First-principles data

Q: What does LAK with a full core hole on r2SCAN geometries give for an O atom (neighbours Ga at 1.82 Å (which has 4 O), Ga at 1.87 Å (3 O), Zn at 2.04 Å (5 O); 3.13 Å from the defect) at an O vacancy (charge 0; the missing O was bonded to 1 Ga and 2 Zn; nearest metals Ga at 1.6 Å, Zn at 1.7 Å, Zn at 1.8 Å, In at 3.0 Å and Ga at 3.4 Å) in a-InGaZnO (In:Ga:Zn = 5:1:3) (1 eV broadening, energy scale calibrated to ZnO's measured peak) (remark: such values missed their lab check; a learned potential made the glass)?
A: The O K-edge absorption onset at a cross section of 0.25 Mb is 531.44 eV, the spectral centroid Ec of the oxygen K-edge absorption in the range 528 to 548 eV is 538.82 eV, the O K-edge NEXAFS peak position (1st of 2) is 536.5 eV and the O K-edge absorption peak energy (2nd of 2 peaks) is 541.1 eV.

Q: What does DD-PBE0 on HSE06 geometries give for Sb_N in beta-Si3N4 (charge -1, spin 1/2, on the N site with 3 Si at a mean 1.74 Å, about Cs symmetry, nucleus: Si with 4 N at 1.68 to 1.75 Å, 3.1 Å from the atom with the most spin, mean of 2 alike) (remark: this charge is never the stable one; the isotropic part lacks core polarization)?
A: The ²⁹Si a_iso is -103 MHz and the ²⁹Si anisotropic hyperfine parameter b (with A∥ = a + 2b) is -5.65 MHz.

Q: What does HSE06-D3(BJ)//r2SCAN+rVV10 with a ωB97M-V cluster correction give for the etch step (*Ge)3GeH + HF(g) + HF(g) → (*Ge)3GeF + HF(g) + H2(g) (HF replacing H, with a second HF as the proton's relay) on Ge(111), with one H on each top Ge atom (1.25 nm² cell) (remark: r2SCAN+rVV10 missed its lab check on barriers)?
A: The reaction barrier measured from the adsorbed initial state is 1.46 eV, the barrier height relative to the separated reactants is 1.03 eV and the reverse barrier from the adsorbed products is 1.80 eV.

Q: What does HSE06 ΔSCF give for an O atom (bonded to 2 Si at 1.62 to 1.66 Å with an angle of 135°; 0.2 Å into the amorphous SiO2 from the interface) in a stack of nitrided SiO2/Si(110) (remark: atoms' shifts narrowly missed their lab check; one small model of the interface)?
A: The O 1s core-electron binding energy shift (ΔCEBE), with the a-SiO2 interior average set to zero is -0.96 eV.

Task: estimate the HSE06 ΔSCF on r2SCAN+rVV10 geometries result for a C atom (bonded to O and Co; C-O 1.16 Å, C-Co 1.72 Å) of intact adsorbed dicobalt hexacarbonyl tert-butylacetylene on bare a-InGaZnO4 surface (coverage 0.86 per nm²) (remark: its lab check passed, but had no case like this; one small patch, and a learned potential made the glass; less sure, as electrons probably drifted into a level that the hole pulls down).
Answer: C 1s core ionization energy (relative to the vacuum level of the surface with no adsorbate, calibrated using one experimental peak) 293.71 eV

Q: What does rev-vdW-DF2 give for the band of the Si-H stretch of SiH bonded to C and two Si (one mode per cell) at the reacting site after the step Si2H6(g) → Si2H5* + H* (at the two atoms of one dimer (bare Si and bare C)) on silicon (001) (clean, 2x1 reconstruction) (2.4 nm² cell) (remark: the product may have lower forms)?
A: The mean bond length ⟨r⟩ of the stretching bonds is 1.505 Å.

Q: What does HSE06 ΔSCF on r2SCAN+rVV10 geometries give for a Cl atom (in Cl3Hf; bonded to Hf; accepting an H bond from O; one of 3 alike) of the adsorbed product of the step O-H* + HfCl4 → O-HfCl3* + HCl on α-cristobalite SiO2(101) with 4.9 single silanols per nm² (coverage 0.61 per nm²) (remark: its lab check passed, but had no case like this; the product may have lower forms)?
A: The Cl 2p3/2 core ionization energy (relative to the vacuum level of the surface with no adsorbate, calibrated using one experimental peak) is 204.87 eV.

Q: What does rev-vdW-DF2 give for an ordered monolayer of the carboxylic acid C3H6O2 (R-COOH → RCOO* + ½ H2, R = ethyl) on bare W(110) substrate (3.54 molecules per nm², 1 per cell) (remark: not checked against measurements; a carboxylate has bent over, and binds through its carbon too)?
A: The SAM formation energy per molecule vs the unfunctionalized surface and gas-phase precursor (negative if exothermic) is -2.22 eV and the monolayer formation energy per unit area from the uncoated surface and the gas (negative if favourable) is -7.8 eV/nm².